First-principles data

aqueous [RuO(OH)4], distorted square pyramidal, singlet; ωB97M-V/SMD//B3LYP-D4 with no outer waters; intrinsic atomic orbital (IAO) charge of the Ru atom: 1.88 e; average IAO charge per hydroxide ligand: -0.37 e; q_IAO(O_oxo): -0.41 e; IAO partial charge of the most positively charged hydrogen atom: 0.408 e
aqueous [Ru(HO2)3(H2O)3], octahedral, doublet, ligand bound by 3 O, protonated at O ×3; ligand, in any protonation state: peroxide; ωB97M-V/SMD//B3LYP-D4 with no outer waters; intrinsic atomic orbital (IAO) charge of the Ru atom: 1.26 e; avg. IAO charge on a bound HO2 ligand: -0.56 e; mean IAO partial charge on the H₂O ligands: 0.14 e; IAO partial charge of the most positively charged hydrogen atom: 0.436 e; spin population ρs(Ru): 0.82
[Ru(HO2)(OH)4(H2O)]⁻(aq), octahedral, triplet, ligand bound by 1 O, protonated at O; ligand, in any protonation state: peroxide; ωB97M-V/SMD//B3LYP-D4 with no outer waters; intrinsic atomic orbital (IAO) charge of the Ru atom: 1.63 e; sum of IAO partial charges over the atoms of the HO2 ligand: -0.59 e; average IAO charge per hydroxide ligand: -0.55 e; IAO charge on the water ligand: 0.15 e; IAO partial charge of the most positively charged hydrogen atom: 0.436 e; spin population ρs(Ru): 1.59
[RuF5(H2O)]²⁻(aq), octahedral, doublet; ωB97M-V/SMD//B3LYP-D4 with no outer waters; intrinsic atomic orbital (IAO) charge of the Ru atom: 1.52 e; mean partial charge per fluorine ligand in the intrinsic atomic orbital basis: -0.73 e; IAO charge on the water ligand: 0.15 e; IAO partial charge of the most positively charged hydrogen atom: 0.431 e; spin population ρs(Ru): 0.90